Calculated properties

When K4ICl3 (Cmmm) is calculated with r2SCAN+rVV10, the hole eff. mass (c direction) is 0.65 m_0.

We ran r2SCAN+U on Ba(VO)2(HSeO3)2(SeO3)2 (P21/c) and found that its m$_{h}$ at 9° to [100] is 4.3 m_0, its hole mass 9° off the ab-plane normal is 11 m_0 and its b-axis hole mass m$_{h}$,b is 42 m_0.

We ran r2SCAN on CdHfSiO5 (C2/c) and found that its hole effective mass m$_{h}$* at 16° from the (100) normal is 1.8 m_0, its b-axis hole mass m$_{h}$,b is 5.0 m_0 and its effective hole mass along a direction tilted 16° from the c axis is 6.6 m_0.

We ran r2SCAN+rVV10 on NbN2F5 (Imm2) and found that its b-axis hole mass m$_{h}$,b is 19 m_0 and its hole eff. mass (a direction) is 23 m_0.